Simulation summary

According to PBEsol+DMFT, the PtNi6Zn2(100) surface (C2/m, monoclinic) (3.8-Å-thick slab) has a largest long-lived d-shell local moment in the paramagnetic state of 0.705 μB, a largest instantaneous d-electron local moment of 1.027 μB and a mass enhancement factor of 4.176.

According to r2SCAN+rVV10, a substitutional Mn impurity at the Co site (Mn_Co) in NbIr2Co (P4/mmm, tetragonal) (site fraction 1/8) (remark: doubtful: it includes the strain energy of another functional's geometry) has a substitutional energy of -0.14 eV.

At the r2SCAN level, a neutral Si monovacancy (V_Si) (next to 4 Ge) in Ge10Si3C3 (P3m1, trigonal) (48-atom host supercell, chemical potentials taken from the elemental phases) (remark: doubtful: a label or description may not fit the structure that was computed) shows an energy of formation of 0.74 eV.

According to r2SCAN, RuCo4In2Ga (I4mm, tetragonal) has a density of electronic states g(E) within roughly 0.4 eV on either side of the Fermi level of 0.561 states/eV per atom, a spin polarization ratio near the Fermi energy of -13.48 % and a maximum site-projected spin moment of 1.760 μB.

According to HSE06, the Mo2N3(010) surface (Cm, monoclinic) (17.1-Å-thick slab) has a calculated electronic band gap of 0.00 eV.

According to HSE06+D3(BJ), Sb4Se4TeS (C2/m, monoclinic) has a calculated electronic band gap of 0.32 eV.

At the HSE06 level, W2Al3Ge (Amm2, orthorhombic) shows a calculated electronic band gap of 0.00 eV.

According to r2SCAN+SOC, a neutral Ta-on-Nb antisite (Ta_Nb) (site 2 of 7) in ordered Ta0.0625Nb0.9375 (Cmmm, orthorhombic) (32-atom supercell, Nb-rich conditions) (remark: doubtful: it includes the strain energy of another functional's geometry) has an energy of formation of 0.08 eV.

According to HSE06, a two-dimensional crystal of ordered PtS0.5Se1.5 has an electron affinity of 4.21 eV.

According to PBEsol, a neutral Ba interstitial in Ba2Pd3AgSb4 (P-4m2) (30-atom cell) has a density of electronic states g(E) within roughly 0.4 eV on either side of the Fermi level of 0.431 states/eV per atom.

At the rev-vdW-DF2 level, a substitutional Te impurity at the Se site (Te_Se) (site 3 of 3) in Sb4Se3 (R-3m, rhombohedral) (doped with 5.56% tellurium) shows a density of electronic states g(E) within roughly 0.4 eV on either side of the Fermi level of 0.141 states/eV per atom.

At the rVV10 level, a substitutional Si impurity at the Ga site (Si_Ga) in GaI2 (C2/m, monoclinic) (site fraction 1/8) shows an a of 11.19 Å, a unit-cell edge length b of 8.334 Å, a cell length c of 5.299 Å, an average bond length at the dopant site (4 nearest neighbors) of 2.491 Å and a ΔV/V (per-atom volumes) of 0.083 %.

According to PBEsol, the TiCo3(100) surface (I4/mmm, tetragonal) (5.3-Å-thick slab) has an average nearest-neighbor distance of 2.447 Å, a separation of the film's two opposite outermost atomic planes of 3.558 Å and a separation of the closest pair of atoms of 2.409 Å.

According to r2SCAN, a substitutional Cu impurity at the Pt site (Cu_Pt) in Ca2PtAu (Amm2, orthorhombic) (site fraction 1/6) has a substitutional energy of 1.55 eV.

According to r2SCAN+SOC, a neutral Bi-on-Pt antisite (11-fold site) in Pt5SiBi (P4/mmm) (28-atom cell, from the pure elements) (remark: doubtful: it includes the strain energy of another functional's geometry) has an energy of formation of 2.41 eV.

According to HSE06, ordered Ti4Al1.5Ga1.5 (C2/m, monoclinic) has a calculated electronic band gap of 0.00 eV.

At the PBEsol level, the (101) surface of Y3PdCu2 (P4/mmm) (9.8 Å film) shows a surface energy γ of 1.46 J/m^2.

According to MACE-MPA-0 (machine-learned potential), LaScTiRuO6 (R3, rhombohedral) has an E_f of -2.76 eV per atom.

According to PBEsol, Rh4PdPt3O8 (R-3m, rhombohedral) has a density of electronic states g(E) within roughly 0.4 eV on either side of the Fermi level of 0.219 states/eV per atom and an enthalpy of mixing ΔH_mix from the R-3m end members RhPdO2 and RhPtO2 of 0.864 meV/atom.

According to r2SCAN+rVV10, the (100) surface of Co6Pd (I4/mmm) (5.1 Å film) has a calculated electronic band gap of 0.00 eV.

According to r2SCAN, Au5Ag (Cmmm, orthorhombic) has a mean atomic volume of 17.5 A^3/atom.

According to PBEsol, the V2CSn MAX phase(11-20) surface (7.7-Å-thick slab) has a surface energy γ of 2.27 J/m^2.

According to r2SCAN0, Al3GaC3 (Pm) has a calculated electronic band gap of 2.98 eV.

According to PBEsol, a substitutional P impurity at the As site (P_As) in YPdAs (P4/nmm, tetragonal) (site fraction 1/8) has a substitutional energy of -0.18 eV.